Computed values

Crystal	Symmetry	Theory	Result
Na₅Ce₃S₈	R3̄m	r²SCAN	mean Bader basin volume (Na) 9.5 Å³; mean Bader basin volume (Ce) 18.9 Å³; mean Bader basin volume (S) 34.3 Å³
Na₃Bi₂USe₆	C2/m	r2SCAN+rVV10	mean Bader basin volume (Na) 9.7 Å³; mean Bader basin volume (Bi) 23.5 Å³; mean Bader basin volume (U) 22.6 Å³; mean Bader basin volume (Se) 36.8 Å³
Pu₂N₂F₇	Cmmm	r2SCAN+rVV10	mean Bader basin volume (Pu) 17.2 Å³; mean Bader basin volume (N) 17.5 Å³; mean Bader basin volume (F) 16.1 Å³
Ba₂Mg₆RhZn	R3̄m	r²SCAN	mean Bader basin volume (Ba) 33.5 Å³; mean Bader basin volume (Mg) 14.2 Å³; mean Bader basin volume (Rh) 65.6 Å³; mean Bader basin volume (Zn) 60.6 Å³
HgCrF₆	P1̄	r2SCAN+U	mean Bader basin volume (Hg) 18.2 Å³; mean Bader basin volume (Cr) 6.4 Å³; mean Bader basin volume (F) 14.1 Å³
Sc₄CoSn	C2/c	r²SCAN	mean Bader basin volume (Sc) 15.0 Å³; mean Bader basin volume (Co) 27.3 Å³; mean Bader basin volume (Sn) 44.1 Å³
LiCe5S8	I-4	r²SCAN	mean Bader basin volume (Li) 4.5 Å³; mean Bader basin volume (Ce) 19.5 Å³; mean Bader basin volume (S) 27.3 Å³
Na2ScTiS4	P2/m	r²SCAN	mean Bader basin volume (Na) 8.9 Å³; mean Bader basin volume (Sc) 9.9 Å³; mean Bader basin volume (Ti) 10.1 Å³; mean Bader basin volume (S) 29.3 Å³
La₅GaGe₂	I4/mcm	r²SCAN	mean Bader basin volume (La) 27.6 Å³; mean Bader basin volume (Ga) 36.0 Å³; mean Bader basin volume (Ge) 30.5 Å³
Na₃Ce₂MnS₆	C2/m	r²SCAN	mean Bader basin volume (Na) 9.4 Å³; mean Bader basin volume (Ce) 18.9 Å³; mean Bader basin volume (Mn) 12.5 Å³; mean Bader basin volume (S) 32.3 Å³
Nb₂VPd₉	P4/mmm	r²SCAN	mean Bader basin volume (Nb) 12.8 Å³; mean Bader basin volume (V) 10.8 Å³; mean Bader basin volume (Pd) 16.2 Å³
Cs₂TlRuCl₆	Fm3̄m	r2SCAN+rVV10	mean Bader basin volume (Cs) 39.2 Å³; mean Bader basin volume (Tl) 27.0 Å³; mean Bader basin volume (Ru) 13.4 Å³; mean Bader basin volume (Cl) 30.4 Å³